{"formula": "a shorted capacitor of polar (Pca21) HfO2 (111) between Ru(0001) electrodes", "case": "6 cation planes thick, hcp Ru strained to fit the film, abrupt single-domain model, polarization counted from cubic fluorite, with 1/2 F added for each outermost cation at its top interface, polarized away from the top interface, at the interface that the polarization points away from", "xc": "r²SCAN+rVV10", "remark": "not checked against measurements", "signed distance from the film's outermost cation plane to its outermost oxygen atom (outward positive) [angstrom]": 2.02}
{"formula": "RuO2/o-Hf0.5Zr0.5O2/RuO2 stack in short circuit ((001)-oriented Pca2_1 film, O-terminated (100) electrodes)", "case": "8 cation planes thick, ordered alloy, rutile RuO2 strained to fit the film, abrupt single-domain model, polarization counted from cubic fluorite, with 1/2 N added for each outermost cation at its top interface, polarized away from the top interface, at the interface that the polarization points away from", "xc": "r²SCAN+rVV10", "remark": "not checked against measurements; the film reconstructed here", "signed distance from the film's outermost cation plane to its outermost oxygen atom (outward positive) [angstrom]": 1.43}
{"formula": "TaN/o-Hf0.5Zr0.5O2/TaN stack in short circuit ((001)-oriented Pca2_1 film, Ta-terminated (111) electrodes)", "case": "8 cation planes thick, ordered alloy, rock-salt TaN strained to fit the film, abrupt single-domain model, polarization counted from cubic fluorite, with 1/2 N added for each outermost cation at its top interface, polarized away from the top interface, at the interface that the polarization points away from", "xc": "r²SCAN+rVV10", "remark": "not checked against measurements; an electrode reconstructed", "signed distance from the film's outermost cation plane to its outermost oxygen atom (outward positive) [angstrom]": 1.67}
{"formula": "TiN/o-Hf0.5Zr0.5O2/TiN stack in short circuit ((001)-oriented Pca2_1 film, Ti-terminated (111) electrodes)", "case": "8 cation planes thick, ordered alloy, rock-salt TiN strained to fit the film, abrupt single-domain model, polarization counted from cubic fluorite, with 1/2 H added for each outermost cation at its top interface, polarized away from the top interface, at the interface that the polarization points away from", "xc": "r²SCAN+rVV10", "remark": "not checked against measurements; the film became distorted at an interface", "signed distance from the film's outermost cation plane to its outermost oxygen atom (outward positive) [angstrom]": 1.63}